Calculated properties

Pt3LaSb (space group I4mm) by HISS -> D(E) averaged from about 0.4 eV below to about 0.4 eV above EF 0.396 states/eV per atom
Pb7S3Se4 (space group C2/m) by DFT-r2SCAN -> volume per atom 28 Å^3/atom
Ga8Ba4PSe15 (space group P2) by DFT-PBEsol (remark: doubtful: the moment doesn't fit the electron count, so bands are partly filled on this k-mesh) -> highest spin moment of any atom 0.323 Bohr magnetons
Pd3Se2 (space group R3), P substituting for Se, 1 in 14 by DFT-r2SCAN -> length of lattice vector a 6.434 Å, cell length c 7.842 Å, ⟨d⟩ from the doped site to its 6 NNs 2.406 Å, change in cell volume per atom -0.796 %
CuPt-ordered GaInSb2, Sb_i[0] defect, 28-atom cell, chemical potentials of the pure elements by DFT-r2SCAN -> ΔEf 2.6 eV
Zn11PdCa (space group P-1), V_Zn[0] defect (site 6 of 7), 26-site supercell by OFR2 -> D(E) averaged from about 0.4 eV below to about 0.4 eV above EF 0.335 states/eV per atom
Bi2SnBa2 (space group Immm), (010) face, film thickness 11.1 Å by r²SCAN+D3(BJ) (remark: doubtful: it includes the strain energy of another functional's geometry) -> surface energy 0.5 J/m2
CuAgHf2 (space group P4mm) by DFT-HSE06 -> D(E) averaged from about 0.4 eV below to about 0.4 eV above EF 0.413 states/eV per atom
Bi4Hf5 (space group I4/m) by DFT-PBEsol -> D(E) averaged from about 0.2 eV below to about 0.2 eV above EF 1.006 states/eV per atom, second-order elastic constant C11 73.85 GPa, second-order elastic constant C12 68.70 GPa, second-order elastic constant C13 49.03 GPa, second-order elastic constant C33 102.6 GPa, second-order elastic constant C44 37.74 GPa
Pt9YMg2 (space group P4/mmm), In_Mg defect, 1 out of 4 by DFT-HSE06 -> D(E) averaged from about 0.4 eV below to about 0.4 eV above EF 0.588 states/eV per atom
Pd2B (space group Pnnm), Zn substituting for Pd, 1 in 16 by r²SCAN+SOC (remark: doubtful: it includes the strain energy of another functional's geometry) -> ΔE_sub 1.1 eV
NbHf2S3Te3 (space group P3m1), Sb_Te defect (site 2 of 3), 1 out of 12 by HSE06+D3(BJ) (remark: doubtful: it includes the strain energy of another functional's geometry) -> ΔE_sub 1.3 eV
CuK2Rb3AsP (space group R3m) by DFT-HSE06 -> θD^el 171.1 K
VTa2O6 (space group P4_2/mnm), Ag_Ta defect, 1 out of 8 by DFT-r2SCAN (remark: not the ground state) -> net spin magnetisation per cell 8.001 Bohr magnetons, highest spin moment of any atom 1.864 Bohr magnetons
LaCu3Ge2 (space group P63/mmc) by MACE-MPA-0 (machine-learned potential) -> volume per atom 18 Å^3/atom
Hf2NbWC4 (space group C2/m), (010) surface, 4.7 Å film by r²SCAN+SOC (remark: doubtful: it includes the strain energy of another functional's geometry) -> surface energy 3.4 J/m2